GGA-PBEsol gives MgCd<sub>2</sub>WN<sub>4</sub> (I-42m) a formation energy of -0.32 eV per atom.
MS-PBEl predicts that RuNiZn2 (P4/mmm) has a formation energy of -0.02 eV per atom.
SG4 predicts that InGeS<sub>3</sub> (C2/m) (remark: doubtful: it includes the strain energy of another functional's geometry) has a formation energy of -0.32 eV per atom.
MACE-MPA-0 (machine-learned potential) predicts that Ba<sub>2</sub>Pd (I4/mmm) has a formation energy of -0.37 eV per atom.
GGA-PBEsol gives LaRuRhP2 (I-4m2) a formation energy of -1.13 eV per atom.
TM gives YZrLi<sub>2</sub> (Fm-3m) a formation energy of 0.32 eV per atom.
SCAN+rVV10 predicts that Ti<sub>5</sub>Zr (P-62m) (remark: doubtful: it includes the strain energy of another functional's geometry) has a formation energy of 0.03 eV per atom.
HSE predicts that AgCa<sub>2</sub>GaSe<sub>4</sub> (I-42m) has a formation energy of -1.23 eV per atom.
WC predicts that GaAl2Sb3 (Immm) (remark: doubtful: it includes the strain energy of another functional's geometry) has a formation energy of 0.01 eV per atom.
GGA-PBEsol predicts that Cu<sub>2</sub>HfP<sub>2</sub> (P-3m1) has a formation energy of -0.67 eV per atom.
PET-OMAD-S (machine-learned potential) gives NbRuGe (P-6m2) a formation energy of -0.42 eV per atom.
PET-OMat-S (machine-learned potential) predicts that MgZrCo<sub>4</sub> (F-43m) has a formation energy of -0.23 eV per atom.
vdW-DF-cx predicts that Sr2Ir2AlSi (P4mm) has a formation energy of -0.69 eV per atom.
LDA gives AlBrI<sub>2</sub> (P-1) a formation energy of -1.17 eV per atom.
LDA predicts that Pt3Se4Te2 (P3m1) (remark: doubtful: it includes the strain energy of another functional's geometry) has a formation energy of -0.37 eV per atom.
GGA-PBEsol gives MgIn2Sc3Cu6 (Immm) a formation energy of -0.30 eV per atom.
GGA-PBEsol gives Sc<sub>2</sub>ZrTiAg<sub>8</sub> (I4/mmm) a formation energy of -0.20 eV per atom.
r²SCAN predicts that WMoRhCu (Pmmm) has a formation energy of 0.12 eV per atom.
PET-OMat-S (machine-learned potential) predicts that HgGa<sub>4</sub>As<sub>4</sub>Te (R3m) has a formation energy of -0.25 eV per atom.
GAM gives Sr<sub>2</sub>NiCuAs<sub>2</sub> (P-6m2) a formation energy of -0.40 eV per atom.
BEEF-vdW gives WNi<sub>6</sub>In (P4/mmm) a formation energy of -0.08 eV per atom.
TPSS gives CaAg4Au (R3m) (remark: doubtful: it includes the strain energy of another functional's geometry) a formation energy of -0.21 eV per atom.
PBEsol+D3(BJ) gives InGa<sub>3</sub>As<sub>4</sub> (Pm) (remark: doubtful: it includes the strain energy of another functional's geometry) a formation energy of -0.20 eV per atom.
PBEsol+D3(BJ) gives InGaAlN<sub>3</sub> (Pmm2) (remark: doubtful: it includes the strain energy of another functional's geometry) a formation energy of -0.73 eV per atom.
MS2 gives Ba<sub>2</sub>MgCdGa<sub>6</sub> (C222) (remark: doubtful: it includes the strain energy of another functional's geometry) a formation energy of -0.41 eV per atom.
r²SCAN predicts that Mg<sub>3</sub>GeN (Pm-3m) has a formation energy of -0.52 eV per atom.
r²SCAN+rVV10 gives TaNi<sub>5</sub> (Cmmm) a formation energy of -0.20 eV per atom.
SCAN gives Ag2ZnSiSe2S2 (Pc) (remark: doubtful: it includes the strain energy of another functional's geometry) a formation energy of -0.50 eV per atom.
r²SCAN+SOC gives SrMgCu<sub>2</sub>Si<sub>2</sub> (P-3m1) a formation energy of -0.31 eV per atom.
SevenNet-l3i5 (machine-learned potential) predicts that Cs<sub>3</sub>KAuI<sub>2</sub>Cl (Pm) has a formation energy of -1.39 eV per atom.
RPA@r²SCAN gives AsOBr (P4/nmm) a formation energy of -0.74 eV per atom.
r²SCAN+SOC predicts that Zn<sub>5</sub>S<sub>3</sub>Se<sub>2</sub> (C2) (remark: doubtful: it includes the strain energy of another functional's geometry) has a formation energy of -0.93 eV per atom.